DFT results

Na3Tm2ScTe6 [C2/m]
functional: r2SCAN+rVV10
electron mass (along b): 0.47 m_e
electron mass (at 4° from a): 0.50 m_e
electron mass (at 4° from the normal to the ab plane): 0.87 m_e